First-principles data

## intermetallic PdAu₇ [No. 225], Cd(Pd) center, 1 in 4
DFT-r2SCAN results
lattice constant a: 8.215 Å
mean distance from the doped site to its 12 nearest neighbours: 2.931 Å
change in volume per atom: 1.063 %

## WNi2, (110) film, about 11 Å thick ({111} on the underlying cubic axes), with Fe for the outermost Ni
DFT-r2SCAN results
density of states within about 0.2 eV of the Fermi level: 0.744 states/eV per atom
spin polarisation near the Fermi level: -21.58 %
largest spin moment on one atom: 2.589 μB

## Ga₁₅Al₉Se₁₂P₂S₁₀ [No. 8], far pair
r2SCAN+D3(BJ) results
interaction energy of the pair (negative for attraction): -0.240 eV

## LaCo2Zn5, (010) film, about 7 Å thick (on the ordered crystal's own axes)
DFT-PBEsol results
work function: 4.1 eV